Relaxed structures from a DFT study of an O vacancy near the interface of Al2O3 on In-terminated InP(001)

They can include metastable forms and reference structures, such as a clean host or a free molecule. Learned potentials proposed many of the starting structures, and made any amorphous part.

A periodic cell (Al58H2In56O97P48, charge +2), relaxed in HSE06:
261
Lattice="11.8136 0 0 0 11.8136 0 0.3338 0.4991 31.6408" pbc="T T T"
In 0.519 0.151 0.126
In 6.508 5.761 0.107
In 9.003 3.099 0.2
In 11.46 6.403 0.165
O 7.829 10.787 0.169
In 2.786 3.36 0.276
In 6.056 0.057 0.481
In 8.944 9.242 0.982
In 2.933 9.139 1.058
P 4.545 4.789 1.57
P 7.424 1.801 1.71
P 10.315 4.708 1.696
P 1.554 1.754 1.839
P 1.351 7.447 1.844
P 7.347 7.514 1.843
P 10.656 10.805 1.884
P 4.547 10.676 2.089
In 8.972 0.342 3.222
In 11.835 3.242 3.196
In 5.911 3.296 3.162
In 3.062 6.102 3.223
In 8.879 6.108 3.304
In 0.059 9.138 3.345
In 2.971 0.377 3.419
In 5.982 9.027 3.407
P 10.377 1.815 4.74
P 1.553 4.657 4.687
P 7.391 4.658 4.746
P 10.379 7.614 4.733
P 7.514 10.607 4.692
P 4.549 1.815 4.752
P 4.419 7.608 4.779
P 1.557 10.593 4.801
In 6.005 0.256 6.172
In 11.841 0.284 6.186
In 3.009 3.221 6.214
In 8.889 3.224 6.231
In 5.946 6.149 6.22
In 0.086 6.151 6.174
In 8.932 9.118 6.204
In 3.007 9.122 6.269
P 1.528 1.734 7.661
P 7.44 1.722 7.69
P 4.474 4.685 7.689
P 10.402 4.697 7.658
P 1.521 7.629 7.688
P 7.433 7.649 7.656
P 4.516 10.611 7.669
P 10.393 10.603 7.665
In 8.92 0.246 9.146
In 3.003 0.254 9.123
In 5.954 3.206 9.14
In 11.861 3.204 9.128
In 3.004 6.156 9.145
In 8.925 6.177 9.115
In 5.963 9.114 9.138
In 11.852 9.118 9.131
P 4.465 1.736 10.599
P 10.402 1.72 10.613
P 1.507 4.697 10.602
P 7.447 4.7 10.584
P 4.502 7.61 10.606
P 10.391 7.637 10.61
P 1.512 10.596 10.598
P 7.443 10.578 10.609
In 5.971 0.271 12.034
In 2.979 3.216 12.041
In 8.926 3.228 12.036
In 2.969 9.067 12.007
In 11.852 0.233 12.101
In 5.995 6.156 12.09
In 11.86 6.163 12.086
In 8.901 9.088 12.071
P 4.472 10.541 13.413
P 1.492 1.783 13.539
P 7.441 1.773 13.494
P 4.491 4.653 13.52
P 10.375 4.689 13.558
P 1.522 7.641 13.568
P 7.489 7.6 13.603
P 10.345 10.555 13.567
In 3.024 12.043 14.816
In 5.971 9.166 14.91
In 8.873 0.288 14.962
In 5.94 3.175 15
In 3.024 6.124 14.957
In 11.761 9.021 15.039
In 11.806 3.225 15.052
In 8.95 6.102 15.118
P 1.416 10.716 16.288
P 4.658 1.42 16.359
P 4.599 7.588 16.396
P 7.3 10.73 16.428
P 10.299 1.725 16.509
P 1.584 4.672 16.478
P 7.408 4.594 16.566
P 10.51 7.455 16.691
In 2.945 9.102 17.392
In 3.012 2.848 17.482
In 8.836 9.113 17.529
In 11.991 0.454 17.895
In 6.336 6.45 17.891
In 8.778 3.02 18.103
In 0.549 6.123 18.328
O 1.442 7.967 18.339
In 6.038 12.066 18.347
O 1.466 1.941 18.615
O 7.372 8.047 18.61
O 7.545 1.534 19.124
O 4.278 3.219 19.106
H 9.596 4.029 19.231
O 2.785 10.034 19.307
O 8.638 10.239 19.368
O 3.179 5.932 19.566
O 4.384 0.57 19.763
O 0.63 4.51 19.79
Al 4.433 4.783 19.815
Al 1.397 8.964 19.759
O 5.705 10.158 19.848
O 11.257 11.794 19.764
O 5.896 5.79 19.867
Al 7.206 9.205 19.944
Al 1.112 2.849 20.052
O 11.629 9.414 20.281
Al 4.061 10.728 20.33
Al 10.122 10.448 20.387
O 11.678 6.876 20.635
Al 4.225 2.118 20.663
Al 7.593 1.746 20.876
O 11.556 2.29 20.993
Al 2.95 6.659 21.096
O 2.215 8.21 21.13
O 2.474 2.685 21.171
O 5.989 2.406 21.291
Al 0.322 5.372 21.279
Al 11.577 0.589 21.436
Al 6.08 6.62 21.447
O 7.074 8.085 21.391
O 9.481 9.101 21.386
O 8.805 2.728 21.525
O 4.361 4.127 21.463
Al 11.028 8.224 21.606
O 10.1 11.57 21.924
O 3.218 10.515 21.972
O 7.332 12.149 22.021
Al 10.361 2.987 22.114
O 1.97 5.492 22.09
O 4.418 6.784 22.078
O 10.864 4.679 22.283
O 4.199 1.05 22.388
Al 2.852 3.921 22.484
O 1.118 0.538 22.626
Al 5.76 3.86 22.576
O 6.698 5.394 22.591
Al 8.445 8.376 22.633
Al 2.182 9.165 22.617
Al 5.883 1.062 22.846
O 9.927 7.259 22.8
O 0.344 9.044 22.84
Al 8.722 11.539 23.05
Al 2.827 11.909 23.099
O 10.976 2.186 23.547
Al 10.193 5.725 23.545
O 6.377 2.624 23.678
O 1.6 3.501 23.728
O 4.309 4.528 23.75
O 8.37 9.914 23.659
Al 3.817 6.428 23.832
O 2.913 7.975 23.76
Al 0.953 1.82 23.974
O 7.588 7.634 24.08
O 8.806 1.035 24.248
Al 7.185 5.948 24.25
O 2.017 10.273 24.271
Al 12.028 9.848 24.416
O 8.843 5.114 24.451
O 11.661 5.945 24.546
O 2.703 1.14 24.569
O 6.201 12.133 24.551
Al 7.284 1.696 24.849
Al 1.209 4.828 24.841
O 5.211 6.729 24.866
O 10.621 10.417 25.124
Al 10.242 1.656 25.23
O 2.675 5.716 25.228
Al 2.428 8.78 25.219
Al 8.119 9 25.206
O 12.024 1.432 25.517
Al 4.931 4.673 25.48
O 6.694 4.76 25.461
O 0.723 8.478 25.581
O 6.22 9.517 25.569
Al 11.277 7.267 25.691
O 9.538 7.652 25.74
Al 8.432 4.125 25.969
Al 3.614 1.439 26.089
O 10.159 3.36 26.055
Al 5.354 8.064 26.058
Al 6.033 11.215 26.087
O 4.461 3.066 26.186
O 7.753 2.503 26.272
O 1.068 4.225 26.494
O 3.567 8.505 26.498
O 9.672 0.609 26.673
O 4.532 11.86 26.71
O 8.495 9.768 26.8
Al 10.182 10.662 26.833
Al 0.745 0.987 27.086
O 4.447 5.417 27.11
Al 2.602 5.061 27.176
O 11.051 6.365 27.182
Al 9.289 6.683 27.238
O 0.319 11.156 27.235
Al 11.402 3.601 27.3
O 6.494 7.444 27.272
O 2.372 1.494 27.363
O 6.889 12.097 27.432
O 8.551 5.121 27.461
Al 8.348 1.357 27.698
O 1.852 6.556 27.922
Al 4.77 3.691 27.967
O 11.533 2.017 28.115
Al 2.775 8.065 28.09
Al 7.614 8.934 28.21
Al 5.589 6.359 28.405
O 10.751 9.518 28.369
O 3.042 3.859 28.461
O 4.86 2.101 28.639
Al 12.069 6.156 28.585
O 8.832 7.566 28.607
O 6.01 9.691 28.582
Al 5.364 12.196 28.561
O 6.113 4.664 28.733
O 8.482 2.767 28.784
Al 0.379 10.388 28.786
O 11.719 4.457 28.861
O 4.193 7.478 28.855
O 2 9.505 28.893
Al 3.052 1.946 29
Al 7.85 4.335 28.982
O 9.162 12.241 29.174
O 3.671 11.958 29.329
Al 10.67 1.248 29.488
Al 9.96 8.511 29.64
Al 5.276 8.608 29.718
O 8.421 9.624 29.687
O 11.513 7.226 29.77
O 11.791 11.716 29.919
O 6.284 7.179 29.997
Al 3.035 10.54 30.021
Al 8.016 11.262 30.063
O 6.407 12.044 30.056
O 1.72 2.144 30.178
Al 0.589 3.512 30.235
O 8.14 4.9 30.669
O 10.908 2.532 30.764
O 4.201 9.44 30.773
H 4.243 3.01 30.879
O 1.322 4.777 31.202
O 10.315 8.502 31.382
O 2.109 10.858 31.451

A periodic cell (Al58H2In56O97P48), relaxed in HSE06:
261
Lattice="11.8136 0 0 0 11.8136 0 0.3338 0.4991 31.6408" pbc="T T T"
In 6.427 5.726 0.003
In 0.52 0.141 0.07
O 7.865 10.809 0.112
In 8.978 3.077 0.152
In 2.737 3.329 0.235
In 11.49 6.314 0.159
In 6.074 0.028 0.442
In 8.926 9.221 0.908
In 2.936 9.091 0.972
P 4.516 4.753 1.563
P 7.419 1.776 1.703
P 10.29 4.66 1.699
P 1.54 1.718 1.827
P 1.358 7.422 1.838
P 7.316 7.482 1.776
P 10.642 10.777 1.86
P 4.544 10.633 2.041
In 5.901 3.272 3.146
In 8.97 0.308 3.206
In 11.819 3.204 3.188
In 3.058 6.081 3.217
In 8.848 6.093 3.26
In 0.047 9.115 3.316
In 2.975 0.332 3.387
In 5.976 8.991 3.368
P 4.538 1.783 4.745
P 1.542 4.63 4.688
P 7.381 4.642 4.743
P 10.362 7.587 4.718
P 7.499 10.575 4.686
P 10.369 1.779 4.75
P 4.421 7.586 4.783
P 1.55 10.566 4.795
In 5.999 0.231 6.173
In 11.843 0.257 6.197
In 3.003 3.196 6.216
In 8.883 3.207 6.231
In 0.071 6.13 6.169
In 5.943 6.129 6.23
In 8.926 9.094 6.202
In 3.004 9.102 6.271
P 1.526 1.712 7.682
P 7.436 1.702 7.702
P 4.468 4.662 7.706
P 10.395 4.678 7.675
P 1.513 7.607 7.696
P 7.43 7.629 7.677
P 4.51 10.591 7.686
P 10.388 10.576 7.682
In 8.922 6.16 9.147
In 3.007 0.238 9.156
In 8.919 0.229 9.17
In 5.956 3.188 9.167
In 11.86 3.19 9.156
In 2.998 6.14 9.169
In 5.962 9.1 9.167
In 11.852 9.096 9.159
P 4.473 1.72 10.638
P 10.402 1.704 10.644
P 1.506 4.683 10.639
P 7.446 4.682 10.623
P 4.494 7.6 10.639
P 10.394 7.615 10.649
P 1.511 10.58 10.63
P 7.442 10.565 10.645
In 5.981 0.262 12.099
In 2.986 3.206 12.09
In 8.932 3.214 12.09
In 5.987 6.144 12.136
In 11.859 6.144 12.149
In 2.97 9.062 12.064
In 8.907 9.076 12.117
In 11.861 0.226 12.15
P 4.467 10.543 13.476
P 1.503 1.774 13.589
P 7.457 1.765 13.561
P 4.485 4.649 13.575
P 10.394 4.65 13.627
P 1.519 7.636 13.623
P 7.492 7.584 13.641
P 10.35 10.551 13.609
In 3.035 0.243 14.913
In 3.004 6.108 15.04
In 5.99 9.169 14.967
In 8.907 0.287 15.053
In 5.941 3.172 15.069
In 11.766 9.032 15.111
In 11.841 3.2 15.162
In 8.951 6.076 15.171
P 4.609 7.577 16.429
P 1.406 10.738 16.369
P 4.643 1.465 16.454
P 7.288 10.758 16.472
P 10.387 1.659 16.63
P 7.425 4.57 16.637
P 1.57 4.686 16.59
P 10.495 7.448 16.729
In 2.953 9.095 17.427
In 8.817 9.105 17.547
In 3.037 2.912 17.66
In 6.308 6.42 17.968
In 0.283 0.441 18.154
In 8.819 2.961 18.168
O 1.476 7.934 18.35
In 6.041 0.324 18.471
In 0.484 6.141 18.467
O 7.292 8.09 18.593
O 1.487 2.011 18.772
O 7.77 1.371 19.179
O 4.399 3.28 19.174
H 9.567 4.023 19.304
O 2.698 10.097 19.289
O 8.626 10.204 19.376
O 3.318 5.944 19.684
Al 1.316 8.981 19.738
O 4.308 0.647 19.759
O 5.64 10.236 19.803
O 0.651 4.565 19.906
Al 7.131 9.266 19.918
Al 4.543 4.784 20.013
O 6.012 5.799 19.961
O 11.438 9.33 20.027
O 11.452 11.799 20.061
Al 1.089 2.892 20.234
Al 3.97 10.81 20.319
Al 10.101 10.608 20.354
O 11.674 6.898 20.626
Al 4.319 2.182 20.767
Al 7.911 1.402 20.985
O 11.377 2.436 20.999
O 6.194 2.147 21.147
O 2.209 8.281 21.097
O 2.555 2.907 21.231
Al 3.024 6.763 21.157
Al 0.38 5.451 21.4
O 7.118 8.194 21.378
O 9.524 0.378 21.469
Al 6.141 6.684 21.534
Al 10.956 8.298 21.517
O 4.705 3.982 21.603
O 9.546 9.481 21.608
O 8.492 3.012 21.714
Al 11.362 0.779 21.813
O 3.162 10.588 21.948
Al 10.22 3.196 22.138
Al 6.616 3.648 22.139
O 2.044 5.606 22.14
O 4.483 6.877 22.138
O 7.233 11.939 22.147
O 4.203 1.098 22.372
O 10.875 4.824 22.423
O 1.223 0.873 22.553
Al 3.007 4.047 22.602
O 6.863 5.411 22.55
O 9.826 7.335 22.63
Al 2.108 9.232 22.61
Al 8.439 8.512 22.669
O 0.297 9.045 22.704
Al 5.875 1.047 22.835
Al 8.798 11.5 23.036
Al 2.79 11.996 23.069
O 10.926 2.16 23.412
O 6.441 2.644 23.585
Al 10.198 5.984 23.658
O 1.555 3.691 23.774
O 2.825 8.084 23.779
O 8.491 9.948 23.836
O 4.09 4.731 23.876
Al 11.613 10.368 23.856
Al 1.03 1.99 23.974
Al 3.757 6.55 23.985
O 7.557 7.684 24.02
O 1.832 10.394 24.146
O 8.768 1.066 24.186
Al 7.169 5.996 24.246
O 8.868 5.179 24.451
O 6.101 0.408 24.601
O 2.738 1.208 24.569
O 11.674 6.333 24.587
Al 7.261 1.721 24.818
Al 1.134 5.082 24.872
O 5.257 6.833 24.866
Al 10.238 1.618 25.127
Al 2.361 9.025 25.21
Al 8.132 8.939 25.287
O 12.026 1.467 25.442
Al 4.975 4.559 25.395
O 6.718 4.75 25.419
O 2.566 5.933 25.389
O 10.979 9.594 25.369
O 6.329 9.568 25.587
O 9.418 7.598 25.728
Al 11.342 7.793 25.828
Al 8.456 4.129 25.908
O 10.159 3.319 25.965
Al 5.366 8.169 26.048
Al 3.648 1.399 26.083
O 4.561 2.968 26.141
Al 6.043 11.236 26.087
O 7.779 2.496 26.246
O 1.221 8.345 26.344
O 3.694 8.784 26.326
O 9.699 0.475 26.52
O 0.997 4.285 26.461
O 4.538 11.829 26.765
O 8.569 9.73 26.873
Al 10.259 10.519 26.852
Al 0.722 0.992 27.019
O 4.462 5.329 27.014
Al 2.581 5.095 27.147
Al 11.369 3.595 27.24
O 11.079 6.576 27.179
Al 9.317 6.663 27.218
O 6.54 7.464 27.233
O 12.043 11.188 27.237
O 2.36 1.449 27.331
O 8.628 5.068 27.433
O 6.905 12.098 27.422
Al 8.392 1.302 27.612
Al 2.568 8.11 27.706
Al 4.779 3.658 27.897
O 11.506 2.011 28.061
O 1.902 6.45 28.095
Al 7.65 8.875 28.236
Al 5.53 6.338 28.251
O 3.041 3.809 28.377
O 10.796 9.444 28.408
Al 12.062 6.156 28.541
O 4.138 7.573 28.491
Al 5.361 12.191 28.548
O 4.86 2.094 28.64
O 6.136 4.643 28.631
O 8.829 7.489 28.641
O 6.086 9.694 28.619
O 8.537 2.709 28.749
O 11.646 4.452 28.813
O 1.982 9.545 28.833
Al 0.389 10.384 28.767
Al 7.862 4.282 28.908
Al 3.042 1.943 28.956
O 9.18 12.164 29.072
O 3.67 11.965 29.349
Al 10.642 1.239 29.433
Al 5.152 8.566 29.542
Al 9.999 8.416 29.661
O 8.469 9.558 29.739
O 11.46 7.123 29.804
O 6.07 7.093 29.929
O 11.778 11.726 29.902
Al 3.005 10.513 29.953
Al 8.016 11.213 29.993
O 6.423 12.04 30.033
O 1.71 2.166 30.151
Al 0.544 3.512 30.171
O 8.093 4.848 30.624
O 10.883 2.514 30.728
O 4.149 9.375 30.691
H 4.246 3.046 30.855
O 1.262 4.747 31.202
O 10.354 8.449 31.417
O 2.104 10.841 31.419

A periodic cell (Al58H2In56O97P48, charge +1, net moment 1 μB), relaxed in HSE06:
261
Lattice="11.8136 0 0 0 11.8136 0 0.3338 0.4991 31.6408" pbc="T T T"
In 6.464 5.725 0.037
In 0.527 0.118 0.106
O 7.885 10.807 0.128
In 9.007 3.071 0.184
In 11.485 6.347 0.201
In 2.778 3.298 0.253
In 6.086 0.035 0.435
In 2.956 9.106 1.013
In 8.94 9.227 0.958
P 4.534 4.751 1.556
P 7.429 1.777 1.706
P 10.311 4.666 1.712
P 1.551 1.714 1.842
P 7.329 7.487 1.798
P 1.371 7.435 1.853
P 10.655 10.783 1.886
P 4.565 10.656 2.052
In 5.914 3.277 3.147
In 8.978 0.323 3.217
In 11.841 3.212 3.196
In 3.075 6.082 3.214
In 8.866 6.1 3.275
In 0.066 9.124 3.339
In 2.991 0.345 3.4
In 5.987 9.007 3.378
P 4.55 1.801 4.747
P 10.377 1.799 4.748
P 1.555 4.646 4.686
P 7.388 4.652 4.739
P 10.372 7.601 4.723
P 7.509 10.592 4.687
P 4.426 7.6 4.774
P 1.564 10.582 4.801
In 6.01 0.251 6.168
In 11.852 0.279 6.186
In 3.015 3.216 6.21
In 8.892 3.226 6.226
In 0.086 6.148 6.165
In 5.953 6.149 6.216
In 8.937 9.114 6.197
In 3.017 9.117 6.266
P 1.53 1.74 7.667
P 7.441 1.728 7.691
P 4.475 4.69 7.69
P 10.401 4.703 7.662
P 1.52 7.632 7.687
P 7.435 7.654 7.66
P 4.517 10.616 7.674
P 10.394 10.605 7.666
In 3.01 0.268 9.13
In 8.928 0.26 9.148
In 5.96 3.219 9.143
In 11.867 3.219 9.134
In 3.008 6.168 9.147
In 8.93 6.191 9.122
In 5.971 9.127 9.145
In 11.858 9.13 9.134
P 10.402 1.742 10.622
P 4.467 1.758 10.609
P 1.508 4.719 10.612
P 7.445 4.721 10.594
P 4.501 7.63 10.614
P 10.394 7.657 10.619
P 1.511 10.618 10.605
P 7.447 10.6 10.618
In 5.978 0.301 12.047
In 8.931 3.258 12.05
In 2.972 9.096 12.018
In 11.859 0.265 12.116
In 2.986 3.247 12.056
In 5.996 6.183 12.105
In 11.866 6.193 12.102
In 8.909 9.116 12.083
P 4.47 10.579 13.423
P 7.44 1.813 13.509
P 4.487 4.691 13.543
P 1.494 1.824 13.556
P 10.375 4.727 13.574
P 7.49 7.634 13.614
P 1.524 7.68 13.584
P 10.35 10.59 13.579
In 3.037 0.279 14.838
In 5.972 9.206 14.921
In 8.879 0.329 14.975
In 5.941 3.217 15.028
In 3.021 6.168 14.99
In 11.814 3.277 15.079
In 8.961 6.153 15.143
In 11.77 9.066 15.067
P 1.426 10.773 16.309
P 4.657 1.471 16.392
P 4.603 7.638 16.419
P 7.291 10.783 16.429
P 10.308 1.768 16.521
P 1.567 4.742 16.521
P 7.409 4.651 16.587
P 10.519 7.506 16.714
In 2.958 9.164 17.423
In 3.006 2.914 17.502
In 8.838 9.171 17.524
In 0.199 0.522 17.927
In 6.345 6.511 17.929
In 8.792 3.073 18.116
In 6.056 0.293 18.395
In 0.582 6.191 18.434
O 1.447 8.045 18.36
O 1.458 2.031 18.646
O 7.384 8.115 18.626
O 7.569 1.594 19.141
O 4.267 3.312 19.112
H 9.619 4.098 19.223
O 2.792 10.103 19.334
O 8.637 10.332 19.331
O 3.143 6.022 19.612
O 4.373 0.644 19.768
Al 4.404 4.872 19.842
Al 1.391 9.043 19.784
O 11.284 11.879 19.79
O 0.623 4.586 19.865
O 5.864 5.885 19.895
O 5.723 10.248 19.858
Al 7.231 9.277 19.963
Al 1.102 2.924 20.1
O 11.587 9.459 20.23
Al 10.116 10.53 20.363
Al 4.062 10.803 20.361
O 11.669 6.926 20.632
Al 4.223 2.205 20.671
Al 7.616 1.821 20.896
O 11.513 2.408 21.011
O 2.469 2.762 21.205
Al 2.936 6.744 21.155
O 2.188 8.289 21.164
O 5.999 2.47 21.281
O 9.43 9.176 21.347
Al 0.31 5.449 21.365
O 7.05 8.165 21.403
Al 11.528 0.711 21.476
O 4.354 4.183 21.469
Al 6.063 6.692 21.496
O 8.805 2.826 21.556
Al 10.987 8.285 21.58
O 10.041 11.651 21.863
O 7.325 0.371 21.998
O 3.211 10.561 22.01
O 1.969 5.572 22.139
O 4.403 6.856 22.134
Al 10.349 3.12 22.179
O 4.208 1.111 22.353
O 10.898 4.793 22.445
Al 2.848 3.996 22.538
O 1.145 0.648 22.574
Al 5.754 3.906 22.583
O 6.689 5.435 22.596
Al 8.448 8.427 22.638
Al 2.121 9.218 22.681
Al 5.884 1.103 22.825
O 9.909 7.328 22.764
O 0.282 9.119 22.804
Al 8.708 11.568 23.035
Al 2.829 12.002 23.049
O 10.986 2.185 23.523
O 6.371 2.649 23.671
Al 10.231 5.921 23.721
O 8.528 9.939 23.741
O 1.564 3.599 23.768
O 4.308 4.535 23.751
O 2.826 8.014 23.813
Al 3.793 6.501 23.906
Al 0.967 1.894 23.98
O 7.572 7.66 24.029
O 8.79 1.078 24.205
Al 11.812 10.276 24.158
Al 7.186 5.97 24.266
O 1.885 10.296 24.291
O 2.715 1.179 24.541
O 8.855 5.131 24.459
O 6.201 12.139 24.508
O 11.717 6.238 24.658
Al 7.27 1.71 24.836
Al 1.175 4.983 24.886
O 5.242 6.74 24.879
Al 10.26 1.615 25.183
O 2.724 5.712 25.265
Al 2.422 8.899 25.286
Al 8.18 8.916 25.257
O 6.695 4.74 25.449
O 12.048 1.446 25.515
Al 4.92 4.648 25.474
O 10.985 9.485 25.5
O 6.342 9.513 25.554
O 9.423 7.523 25.751
Al 8.443 4.107 25.943
Al 11.355 7.69 25.898
O 10.162 3.309 26.023
Al 6.055 11.194 26.036
Al 3.624 1.406 26.076
Al 5.402 8.107 26.056
O 4.49 3.012 26.164
O 7.776 2.472 26.268
O 1.256 8.223 26.382
O 3.737 8.67 26.398
O 9.702 0.443 26.541
O 1.044 4.233 26.491
O 4.549 11.822 26.667
O 8.565 9.691 26.862
Al 10.249 10.485 26.927
Al 0.731 0.947 27.081
O 4.442 5.334 27.113
Al 2.594 4.988 27.236
O 11.068 6.502 27.241
O 2.371 1.415 27.349
Al 11.394 3.556 27.277
Al 9.304 6.619 27.258
O 6.522 7.417 27.266
O 12.055 11.14 27.278
O 6.911 12.051 27.382
O 8.602 5.035 27.469
Al 8.39 1.268 27.632
Al 2.59 8.038 27.797
Al 4.799 3.615 27.945
O 11.509 1.972 28.1
O 1.905 6.374 28.109
Al 7.631 8.85 28.239
Al 5.527 6.319 28.337
O 3.067 3.742 28.456
O 10.782 9.423 28.453
Al 5.388 12.118 28.53
O 4.889 2.025 28.618
Al 12.067 6.107 28.604
O 4.122 7.524 28.623
O 6.05 9.677 28.587
O 6.13 4.613 28.691
O 8.819 7.471 28.659
O 8.511 2.665 28.777
O 11.679 4.401 28.847
Al 0.39 10.341 28.819
O 1.982 9.488 28.876
Al 3.073 1.872 28.982
Al 7.859 4.245 28.951
O 9.194 12.124 29.076
O 3.693 11.895 29.312
Al 10.648 1.202 29.474
Al 5.172 8.56 29.59
Al 9.973 8.396 29.691
O 8.435 9.534 29.74
O 11.465 7.107 29.837
O 11.774 11.684 29.939
O 6.13 7.107 29.957
Al 3.02 10.475 29.978
Al 8.035 11.192 30.021
O 6.442 12.003 30.024
O 1.725 2.09 30.163
Al 0.579 3.455 30.206
O 8.117 4.834 30.648
O 4.184 9.379 30.737
O 10.898 2.479 30.758
H 4.269 2.935 30.903
O 1.308 4.697 31.208
O 10.342 8.453 31.436
O 2.121 10.831 31.431
